The (100) surface of ThCuAsO (P4/nmm) (3.9 Å film) was studied in DFT-r2SCAN, where its γ$_{surf}$ equals 1.2 J m-2.

a (11$\bar{2}$0)-oriented BaSrPdGa surface (R3m) (film thickness 8.9 Å) was studied in DFT-PBEsol, where its γ$_{surf}$ equals 0.6 J m-2.

Within DFT-r2SCAN, a (1 1 0)-oriented Sr$_{2}$PdAg surface (P4/mmm) (film thickness 7.9 Å) is found to have a γ$_{surf}$ of 0.6 J m-2.

a (11$\bar{2}$0)-oriented O3-NaTiS$_{2}$ surface (film thickness 3.5 Å) was studied in SevenNet-l3i5 (machine-learned potential), where its γ$_{surf}$ equals 0.3 J m-2.

a (1 1 0)-oriented chalcopyrite Ga$_{0.5}$Al$_{0.5}$As surface (film thickness 14.0 Å) was studied in DFT (LDA) (remark: doubtful: it includes the strain energy of another functional's geometry), where its γ$_{surf}$ equals 0.9 J m-2.

The (11-20) surface of Sc4GaAlN2 (P-6m2) (6.4 Å film) was studied in HISS (remark: doubtful: it includes the strain energy of another functional's geometry), where its γ$_{surf}$ equals 1.5 J m-2.

Within TM, a (1 0 0)-oriented Ba$_{2}$MgS$_{2}$I$_{2}$ surface (I4/mmm) (film thickness 7.4 Å) (remark: doubtful: it includes the strain energy of another functional's geometry) is found to have a γ$_{surf}$ of 0.6 J m-2.

Within DFT-HSE06, a (1 0 0)-oriented CuTa$_{2}$O$_{6}$ surface (Imm2) (film thickness 5.7 Å) is found to have a γ$_{surf}$ of 0.7 J m-2.

a (1 0 0)-oriented Sr$_{2}$Ag surface (Pnma) (film thickness 8.8 Å) was studied in DFT-PBEsol, where its γ$_{surf}$ equals 0.5 J m-2.

Within HISS, the (100) surface of BaZn2InSn (P4/nmm) (9.3 Å film) (remark: doubtful: it includes the strain energy of another functional's geometry) is found to have a γ$_{surf}$ of 0.7 J m-2.

Within DFT (LDA), the (010) surface of MgSnZn2O4 (Cm) (6.7 Å film) (remark: doubtful: it includes the strain energy of another functional's geometry) is found to have a γ$_{surf}$ of 0.6 J m-2.

Within r2SCAN+rVV10, a (0 1 0)-oriented HfPtSi$_{2}$ surface (Pmn2$_{1}$) (film thickness 5.7 Å) (remark: doubtful: it includes the strain energy of another functional's geometry) is found to have a γ$_{surf}$ of 1.7 J m-2.

The (100) surface of Au2InSn (Pmmn) (6.4 Å film) was studied in PET-OMAD-S (machine-learned potential), where its γ$_{surf}$ equals 0.8 J m-2.

Within DFT-HSE06, the (100) surface of LiAgSO4 (I-4) (10.1 Å film) is found to have a γ$_{surf}$ of 0.3 J m-2.

Within DFT-HSE06, a (0 0 1)-oriented CaTiF$_{6}$ surface (Fm$\bar{3}$m) (film thickness 12.3 Å) is found to have a γ$_{surf}$ of 0.3 J m-2.

a (1 0 0)-oriented HoSF surface (P4/nmm) (film thickness 3.7 Å) was studied in SevenNet-0 (machine-learned potential), where its γ$_{surf}$ equals 0.4 J m-2.

a (0 0 1)-oriented Ta$_{2}$WO$_{6}$ surface (P4$_{2}$/mnm) (film thickness 16.9 Å) was studied in DFT-r2SCAN, where its γ$_{surf}$ equals 1.9 J m-2.

Within DFT-r2SCAN, a (0 0 1)-oriented Ba$_{2}$GeO$_{4}$ surface (I4/mmm) (film thickness 6.5 Å) is found to have a γ$_{surf}$ of 0.4 J m-2.

Within r2SCAN+SOC, the (110) surface of Ba2Zn (I4/mmm) (14.3 Å film) (remark: doubtful: it includes the strain energy of another functional's geometry) is found to have a γ$_{surf}$ of 0.4 J m-2.

a (10$\bar{1}$0)-oriented Hf$_{3}$Co$_{2}$Au$_{3}$ surface (P$\bar{6}$2m) (film thickness 6.0 Å) was studied in DFT-HSE06 (remark: doubtful: it includes the strain energy of another functional's geometry), where its γ$_{surf}$ equals 2.4 J m-2.

Within CHGNet 0.3.0 (machine-learned potential), a (0 0 1)-oriented V$_{8}$AlGe$_{2}$ surface (C2/m) (film thickness 5.6 Å) is found to have a γ$_{surf}$ of 2.0 J m-2.

Within SOGGA, a (1 1 0)-oriented SrV$_{3}$O$_{8}$ surface (C2/m) (film thickness 4.7 Å) (remark: doubtful: it includes the strain energy of another functional's geometry) is found to have a γ$_{surf}$ of 0.4 J m-2.

Within DFT-HSE06, a (11$\bar{2}$0)-oriented BaIrRhCu surface (R3m) (film thickness 4.3 Å) (remark: doubtful: it includes the strain energy of another functional's geometry) is found to have a γ$_{surf}$ of 1.3 J m-2.

Within PET-OMAD-S (machine-learned potential), a (1 0 0)-oriented Nb$_{8}$In surface (I4/mmm) (film thickness 4.9 Å) is found to have a γ$_{surf}$ of 2.6 J m-2.

a (1 0 0)-oriented Ti$_{2}$Ag$_{3}$ surface (P4/nmm) (film thickness 6.7 Å) was studied in DFT-PBEsol, where its γ$_{surf}$ equals 1.8 J m-2.

The (110) surface of V2WRh (P4/mmm) (4.3 Å film) was studied in r2SCAN+SOC (remark: doubtful: it includes the strain energy of another functional's geometry), where its γ$_{surf}$ equals 2.6 J m-2.

Within DFT-r2SCAN, a (0 0 1)-oriented Ca$_{3}$TaN$_{3}$ surface (Cmcm) (film thickness 7.6 Å) is found to have a γ$_{surf}$ of 0.9 J m-2.

The (110) surface of Sc2Ag2Al (Cmmm) (8.4 Å film) was studied in PET-OMAD-S (machine-learned potential), where its γ$_{surf}$ equals 1.6 J m-2.

Within HISS, a (0 0 1)-oriented TiNb$_{5}$Mo$_{6}$ surface (Immm) (film thickness 6.8 Å) (remark: doubtful: it includes the strain energy of another functional's geometry) is found to have a γ$_{surf}$ of 3.0 J m-2.

a (0 1 0)-oriented Cu$_{2}$SnS$_{3}$ surface (Imm2) (film thickness 22.8 Å) was studied in DFT-PBEsol, where its γ$_{surf}$ equals 0.4 J m-2.

a (0 1 0)-oriented Al$_{3}$As$_{2}$Sb surface (Pmn2$_{1}$) (film thickness 12.4 Å) was studied in DFT-PBEsol, where its γ$_{surf}$ equals 0.6 J m-2.

Within DFT-r2SCAN, a (1 1 0)-oriented W$_{2}$Co$_{3}$Pt$_{4}$ surface (C2/m) (film thickness 10.3 Å) (remark: doubtful: it includes the strain energy of another functional's geometry) is found to have a γ$_{surf}$ of 2.8 J m-2.